DFT results

Calculations on an In atom (neighbours O at 2.07, 2.08, 2.18, 2.27 and 2.29 Å; nearest metal In at 3.12 Å; 4.51 Å from the defect) at an O vacancy (charge +1; the missing O was bonded to 3 In; nearest metals In at 2.0 Å, In at 2.1 Å, In at 2.5 Å, Zn at 3.4 Å and Ga at 3.5 Å) in amorphous 2:3:1 indium-gallium-zinc oxide with r2SCAN (remark: not checked against measurements; a learned potential made the glass; this method's Ga and In couplings were 30 to 70% too small in two measured radicals; the isotropic part lacks core polarization; this form is never the stable one in HSE06) yield an isotropic hyperfine constant A_iso of ¹¹⁵In of 164 MHz, a principal ¹¹⁵In hyperfine coupling constant of least magnitude of 162 MHz, a ¹¹⁵In A-tensor principal value (middle by absolute value) of 163 MHz and a strongest principal hyperfine coupling to the indium-115 nucleus of 167 MHz. With r²SCAN+rVV10, we obtain for Br2 adsorbate on a clean NiSi(010) substrate, space group Pnma (No. 62, standard setting), b shortest (coverage 0.89 per nm², reacted: split into 2 × Br (on Si), 1 Br-Br bond opened) (remark: the thin slab distorts; the surface is metastable, as it has a lower form) a shortest Br-Si bond length between adsorbate and surface of 2.26 angstrom. With r²SCAN+rVV10, we obtain for the reaction [C6H6N]* + MoOCl4 → Cl* + [C6H6N]MoOCl3 at a full inhibitor layer of aniline (bound by aniline + OH* → C6H6N* + H2O; 4.5 per nm²) on OH-terminated amorphous Al2O3 (7.2 OH nm⁻²) (cell footprint 1.11 nm²) (remark: not checked against measurements; one patch of a glass that a learned potential made; the slab has a lower form) an E(separated products) − E(separated reactants) of -0.42 eV. With r²SCAN+rVV10, we obtain for Y-doped polar orthorhombic ZrO2 (Pca2₁) with Y on 6.25% of cation sites and charge-compensating vacancies on 1.56% of O sites (fully relaxed, single Zr30Y2O63 SQS) (remark: not checked against measurements) a B_H of 207 GPa and a Hill average of the shear modulus, μ_H of 100 GPa. Calculations on benzaldehyde adsorbed on TiN(111), with a full layer of O in the places of the next N, and H on one O in three (undissociated, 1.08 molecules/nm²) with r²SCAN+rVV10 (remark: an idealized termination; a bond of the surface opens) yield a shortest C-Ti bond length between adsorbate and surface of 2.06 angstrom, a shortest O-Ti bond length between adsorbate and surface of 1.87 angstrom, a maximum change in C–O bond length upon adsorption of 0.172 angstrom and a maximum change in C–H bond length upon adsorption of -0.019 angstrom. Calculations on N2 dissociation (N2* → 2 N*) on Ru(0001) with 9.8 preadsorbed NH per nm² (1.02 nm² of surface per periodic cell) with optB88-vdW//rev-vdW-DF2 (remark: the same calculation in rev-vdW-DF2 missed its lab check on clean surfaces' barriers; the barrier may be too high, as the path starts above the reactants' lowest state; the layer rearranges into a higher form than its reference, and a lower one may exist) yield an activation barrier for the back reaction starting from separately adsorbed products of 2.00 eV, an apparent activation energy relative to the gas-phase reactant of 2.15 eV and a difference in gas-referenced transition-state energy between the covered and clean surfaces (covered − clean) of 1.33 eV. With PBEsol + non-self-consistent spin-orbit coupling on rescaled r²SCAN geometries, we obtain for a free-standing 1.35 nm thick (110) film of W (No. 229) (6 ML thick) a N(E_F) of 0.587 states/(eV atom). Calculations on a Fe-for-Ge substitution in zinc-blende Ge0.5Si0.5 (ordered model, charge q = 0) with HSE06 (remark: from a small supercell, whose images affect the defect strongly) yield a nearest-neighbor Fe–Si distance (4 Si atoms) of 2.27 angstrom and a Fe–Si stretching force constant for the 4 nearest Si neighbors of 8.1 eV/Å². With PBEsol (partly with r²SCAN force constants) + T-matrix and Boltzmann transport, we obtain for a Na-for-Ga substitution in beta-Ga2O3 (No. 12) (octahedrally coordinated Ga site, q = -2, defect density 1e20 cm⁻³, without phonon-carrier scattering, orientation-averaged) (remark: the same calculation in r2SCAN missed its lab check on dopants that give free carriers; the defect's scattering is probably a little low) a 200 K lattice thermal conductivity of 23.3 W/mK, a 400 K lattice thermal conductivity of 11.1 W/mK and a 600 K lattice thermal conductivity of 7.40 W/mK. Calculations on AlN(10-10), with one NH2 on each top Al and one H on each top N, after adsorbing 1.1 HCl per nm² (simulation cell with a 0.93 nm² cross-section parallel to the surface) with r²SCAN+rVV10 yield a mean Bader charge of added H bonded to 1 N of 0.45 e and an average H–N bond length of added H bonded to 1 N of 1.035 angstrom. With LAK on r²SCAN geometries, we obtain for a Ga atom (bonded to 4 O; 3.63 Å from the defect) at interstitial H (charge +1; as a hydroxyl; nearest metals Zn at 2.4 Å, Zn at 2.5 Å, Ga at 2.6 Å, In at 2.8 Å and Zn at 2.8 Å) in amorphous InGaZnO4 (cooled at 270 K/ps) (remark: such values missed their lab check; a learned potential made the glass; includes a lasting rearrangement of the glass; the sign means little, as η is near 1) a C_Q (e²qQ/h) of ⁷¹Ga of -19.4 MHz. With r²SCAN-D4//ωB97X-D3(BJ), we obtain for the product complex of the gas-phase reaction CoCp(CO)2 + Si(NH2)4 → Co(NH2)(CO)2 + Si(NH2)3(cyclo[CHCHCHCHCH]) (singlet; second reactant: a molecular model of an amino group; surface modeled: silicon nitride) (remark: not checked against measurements) an enthalpy minus the summed enthalpies of the isolated reactants, all at 298 K of 135.8 kJ mol⁻¹.